DFT results

Task: estimate the rev-vdW-DF2 result for a 3-atom Pt cluster on bare α-Al2O3(0001) (lowest form found, unreacted with the surface) (remark: the same calculation in r2SCAN+rVV10 missed its lab check; the program warned about an electronic state; the flat form isn't level).
Answer: binding energy per atom against free atoms (positive if bound) 3.77 eV

Q: What does r2SCAN on r2SCAN+rVV10 geometries give for an O atom (in CHO2; bonded to C, and to Zn of the surface) of reacted HCOOH (split into CHO2 (on In and Zn) and H (on O)) on clean surface of InGaZnO$_4$ in the amorphous phase (coverage 0.86 per nm²) (remark: one small patch, and a learned potential made the glass; other products may be lower)?
A: The Bader charge of O (ground state) is -1.25 e, the Bader charge of O (with the core hole, counting its charge) is -0.72 e and the adsorbate's gain of Bader electrons with the core hole (which overstates the charge transfer) is 0.21.

Task: estimate the PBE0-D3(BJ)//ωB97X-D3(BJ) result for the formation of the CoCl(NH$_3$)⁺/Cl⁻ ion pair in electron collisions with free CoCl$_2$(NH$_3$) molecules (remark: not checked against measurements).
Answer: thermochemical threshold energy at 0 K 7.47 eV

Task: estimate the r2SCAN+rVV10 result for Ru_4 on fully CH$_3$-terminated Si(111) (one CH$_3$ on each top Si atom) (lowest form found, unreacted with the surface) (remark: this method missed its lab check).
Answer: energy per atom relative to the bulk metal 3.80 eV and binding energy per atom against free atoms (positive if bound) 2.88 eV

Q: What does B2GP-PLYP-D3(BJ)//ωB97X-D3(BJ) give for gaseous Nb(O)H2⁻ (triplet, anion of: dihydridooxoniobium) (remark: the singlet is spin-contaminated, so the true gap is probably about twice this)?
A: The electronic energy of the singlet relative to the triplet is 0.18 eV.

Q: What does r2SCAN-D4//ωB97X-D3(BJ) give for the gas-phase ligand exchange SiHCl3 + SiH2I2 → SiCl3I + SiH3I (remark: not checked against measurements)?
A: The activation enthalpy at 298 K (from separated reactants, singlet path) is 182.0 kJ/mol.

Task: estimate the rev-vdW-DF2 result for Co(0001) with adsorbed Co(C$_2$H$_4$).
Answer: net Bader charge on the adsorbate 0.15 e, work function change on adsorption (one adsorbate per 0.85 nm²) -0.59 eV and highest harmonic wavenumber of the adsorbate 3115 cm-1

Task: estimate the r2SCAN+rVV10 result for isolated Nb atom on suspended pristine graphene (where it lands) (remark: the spin state depends on the k-mesh).
Answer: Hirshfeld moment of Nb 3.70 μB and net spin moment 4.96 μB